Computed values

crystal, case, theory, remark, shortest O-Rh distance [Å], Bader charge of the O solute [e], Voronoi volume of the O solute [Å³]
"oxygen interstitial at the Σ75 asymmetric grain boundary (3 -4 0)/(2 -11 10) in face-centered cubic rhodium, misorientation angle 52.2°", "number 52 of 164 candidate sites, most stable first, ranked by a machine-learned force field, solute areal density 0.92 nm⁻²", r2SCAN meta-GGA, the solute changed the boundary's structure, 2.00, -0.86, 12.8